Calculated properties

A surface Hf atom (bonded to 6 O, and to N of the adsorbate; 1.5 Å below the adsorbate-free surface's top heavy atom; one of 2 alike) beside the adsorbed product of the step O-Hf(NEtMe)3* + O → O-Hf(NEtMe)2(NMeCHMe)* + OH (earlier: Hf(NEtMe)4 binds at O-H and loses NEtMe as HNEtMe) on hydroxylated (-111) face of monoclinic-phase HfO2 bearing 2.3 terminal and 2.3 bridging OH groups per square nanometer (adsorbed at a surface density of 0.76 × 10¹⁴ per cm²) was studied in r2SCAN ΔSCF on r2SCAN+rVV10 geometries (remark: its lab check passed, but had no case like this; the product may have lower forms; less sure for a transition metal in a compound), where its Hf 4f7/2 core-level shift excluding final-state screening, relative to the same line of the substrate equals 0.05 eV.